First-principles data

gaseous Ti(iPr)(OMe)3, name: isopropyltrimethoxotitanium
functional: binary-encounter-Bethe (BEB) theory on G0W0 levels//ωB97X-D3(BJ)
remark: not checked against measurements
k_ion (Maxwellian electrons, k_BT = 2 eV): 7.1e-16 m³/s
k_ion (Maxwellian electrons, k_BT = 3 eV): 5.6e-15 m³/s
k_ion (Maxwellian electrons, k_BT = 5 eV): 3.6e-14 m³/s
k_ion (Maxwellian electrons, k_BT = 10 eV): 1.9e-13 m³/s